Calculated properties

MnRh6Pt in P4/mmm by DFT (r2SCAN) (remark: metallic, and in good metals electrons carry most of the heat) -> bulk-to-shear modulus ratio 1.91, speed of sound (longitudinal) 5.71 km s⁻¹, transverse sound velocity 3.17 km s⁻¹, vm 3.54 km s⁻¹, Debye temp. 437 K, amorphous limit of the lattice thermal conductivity 1.2 W/(m K)